{"compound": "V3HfC", "space_group": "Pnma", "method": "r2SCAN meta-GGA", "volume [Å³/atom]": 13}
{"compound": "Pt2Ni3Co", "space_group": "P2/m", "method": "r2SCAN meta-GGA", "density [g/cm³]": 13.90, "energy above competing phases [meV/atom]": 23, "cohesive energy [eV/atom]": 5.10, "states at Fermi level [per eV per atom]": 0.76}
{"compound": "ZrTa2Al2C2", "space_group": "R-3m", "method": "r2SCAN meta-GGA", "magnetic moment [μB/atom]": 0.0}
{"compound": "W4GeSi7", "space_group": "P4mm", "method": "r2SCAN meta-GGA", "volume [Å³/atom]": 14}
{"compound": "BaMn3Co8Sn5", "space_group": "P4/mmm", "method": "r2SCAN meta-GGA", "formation energy [eV/atom]": -0.1}
{"compound": "Nb2Se", "space_group": "C2/m", "system": "helium interstitial", "method": "r2SCAN meta-GGA", "binding energy of one added He atom [eV]": -0.77, "volume that one added He atom takes up [Å³]": 5.8, "change of the cell's net moment with one He atom added [μB]": 0.00}
{"compound": "SnMgK2", "space_group": "P2_1/m", "system": "spin polarization neglected", "method": "r2SCAN meta-GGA", "computed band gap [eV]": 0.3}
{"compound": "Bi2Sc4O", "space_group": "I4/mmm", "method": "r2SCAN meta-GGA", "shear modulus [GPa]": 40, "Young's modulus [GPa]": 102}
{"compound": "beryllium aluminium oxide", "space_group": "Pmma", "method": "r2SCAN meta-GGA", "magnetic moment [μB/atom]": 0.0}
{"compound": "Nb5Ga23BePO48", "space_group": "P1", "method": "r2SCAN meta-GGA", "remark": "the magnetic order is undecided", "largest atomic moment [μB]": 0.41}
{"compound": "NaSiSe2", "space_group": "P2/c", "system": "(110) surface", "method": "r2SCAN meta-GGA", "surface energy [J/m2]": 0.3}
{"compound": "TcRu3O", "space_group": "P-3m1", "system": "(0001) surface", "method": "r2SCAN meta-GGA", "surface energy [J/m2]": 0.0}
{"compound": "Ba4Nd2Cu5TaO14", "space_group": "Pmm2", "method": "r2SCAN meta-GGA", "volume [Å³/atom]": 14}
{"compound": "Pt6La4CaNaAs6", "space_group": "C2", "method": "r2SCAN meta-GGA", "magnetic moment [μB/atom]": 0.0}
{"compound": "Mo2Sc3Bi3Se13", "space_group": "P312", "method": "HSE06+D3", "computed band gap [eV]": 1.0}
{"compound": "CuLi2PSe4", "space_group": "I-4", "method": "r2SCAN meta-GGA", "density [g/cm³]": 3.99, "energy above competing phases [meV/atom]": 27, "cohesive energy [eV/atom]": 3.24}
{"compound": "CuNdLi2OTeS", "space_group": "Pmmn", "method": "r²SCAN+rVV10", "density [g/cm³]": 5.32, "energy above competing phases [meV/atom]": 47}
{"compound": "CoTaSi", "space_group": "Pnma", "system": "(012)-oriented surface, spin polarization neglected", "method": "GGA-PBEsol", "surface energy [J/m2]": 3.1}
{"compound": "NiCuBi", "space_group": "Fm-3m", "system": "(111) surface", "method": "r2SCAN meta-GGA", "remark": "on the first side of (111), next to Cu and Ni", "barrier to splitting adsorbed H2 in r2SCAN [eV]": 0.07, "transition-state energy for splitting H2 in r2SCAN [eV]": -0.31, "energy of H2's fragments side by side in r2SCAN [eV]": -0.37}
{"compound": "CdMg4Te5", "space_group": "I4/m", "method": "HSE06+D3", "formation energy [eV/atom]": -0.9}
{"compound": "SnGe4Si", "space_group": "P42/n", "method": "r²SCAN+rVV10", "density [g/cm³]": 4.94, "energy above competing phases [meV/atom]": 120, "cohesive energy [eV/atom]": 3.97}
{"compound": "Nb24O25", "space_group": "Pm-3m", "system": "neutral oxygen vacancy", "method": "r2SCAN meta-GGA", "change of the net moment by a vacancy [μB]": 0.00}
{"compound": "Cu6La9Sr2BaN12", "space_group": "C2/m", "method": "r2SCAN meta-GGA", "volume [Å³/atom]": 18}
{"compound": "K7AsS2", "space_group": "Ibam", "method": "HSE06+D3", "computed band gap [eV]": 1.4}